{"formula": "Al-terminated NiAl(100) surface with one Al atom at 5.7 Å depth replaced by As", "xc": "rev-vdW-DF2", "remark": "run without spin, though it may be magnetic", "vertical offset of As above the highest atoms of the clean substrate [angstrom]": -5.72, "off-site displacement of As [angstrom]": 0.01, "r(As–nearest Ni) [angstrom]": 2.46, "r(As–nearest Al) [angstrom]": 2.88, "net charge on arsenic (Bader partitioning) [e]": -0.33, "maximum host-atom displacement [angstrom]": 0.07}